Simulation summary

Zr3ScN4 (Pm-3m), C_N center (next to 2 Sc and 4 Zr), 1 in 16; DFT-PBE; lattice parameter a: 4.583 Å; avg. dopant–NN distance (6 neighbors): 2.278 Å; change in average atomic volume: 0.542 %